Calculated properties

hybrid DFT (HSE06) gives NbAgK2S4 [Fddd, orthorhombic] a calculated lowest direct bandgap of 3.06 eV.
HSEsol predicts that YKSiS4 [P21, monoclinic] has a calculated lowest direct bandgap of 3.83 eV, a mass per unit volume of 2.79 g/cm3 and an energy relative to competing phases of -41 meV/atom.
HSEsol predicts that Sr2PI [P63/mmc, hexagonal] has a calculated lowest direct bandgap of 2.40 eV, a calculated E_g^SOC of 2.25 eV, a mass per unit volume of 4.10 g/cm3 and an energy relative to competing phases of -68 meV/atom.
DFT (r2SCAN) gives lithium orthotitanate (Li4TiO4) [Cmcm, orthorhombic] a calculated lowest direct bandgap of 5.20 eV.
hybrid DFT (HSE06) predicts that CuBi2AgSe4 [Imma, orthorhombic] has a calculated lowest direct bandgap of 1.47 eV.
DFT-PBE gives GeIrI [Pca21, orthorhombic] a calculated lowest direct bandgap of 1.04 eV.
r2SCANh gives Ag3BS3 [R3, rhombohedral] a calculated lowest direct bandgap of 2.23 eV and a mass per unit volume of 5.13 g/cm3.
hybrid DFT (HSE06) gives copper silver selenide (AgCuSe) [Pnma, orthorhombic] a calculated lowest direct bandgap of 0.69 eV.
hybrid DFT (HSE06) gives CsInBr3 [Fm-3m] a calculated lowest direct bandgap of 1.82 eV.
hybrid DFT (HSE06) gives Cs3Zn4Sb5O18 [P321] a calculated lowest direct bandgap of 3.75 eV.
hybrid DFT (HSE06) predicts that AlCd2LiS4 [I-42m, tetragonal] has a calculated lowest direct bandgap of 3.40 eV and a mass per unit volume of 3.56 g/cm3.
hybrid DFT (HSE06) predicts that SnMnTl2Te4 [I-42m, tetragonal] has a calculated lowest direct bandgap of 0.95 eV.
r2SCAN+U gives olivine cobalt(III) phosphate a calculated lowest direct bandgap of 1.63 eV.
hybrid DFT (HSE06) gives BiScS3 [R3c] a calculated lowest direct bandgap of 2.45 eV.
hybrid DFT (HSE06) predicts that Fe2Mg2Ba4O11 [Amm2, orthorhombic] has a calculated lowest direct bandgap of 1.11 eV.
hybrid DFT (HSE06) gives AgSnBr3 [R3c] a calculated lowest direct bandgap of 3.23 eV.